Simulation summary

Crystal	Space group	Case	Theory	Remark	γ_surf [J m-2]
ZrMn2B2	I4/mmm	(100) surface, 10.1 Å film	DFT-HSE06	doubtful: it includes the strain energy of another functional's geometry	1.8
Al2InN3	Cc	(0 1 0)-oriented surface, 14.6 Å thin film	DFT-r2SCAN	-	2.1
Ni2RhTe6	P-31m	(10-10)-oriented surface, 17.5 Å thin film	DFT-r2SCAN	-	0.6
CrCo5	Amm2	(010) surface, 7.4 Å film	MEAM (force field)	-	2.0
PtSbSe	P3m1	(11-20) surface, 7.8 Å film	PET-OMat-S (machine-learned potential)	-	0.7
Ni2MgCa2	Immm	(1 0 0)-oriented surface, 12.4 Å thin film	vdW-DF-cx	doubtful: it includes the strain energy of another functional's geometry	1.1
AuPtLaSi2	P4/nmm	(1 0 0)-oriented surface, 12.9 Å thin film	DFT-r2SCAN	-	1.4
PdSrBa2	Immm	(0 1 0)-oriented surface, 12.1 Å thin film	DFT-HSE06	doubtful: it includes the strain energy of another functional's geometry	0.4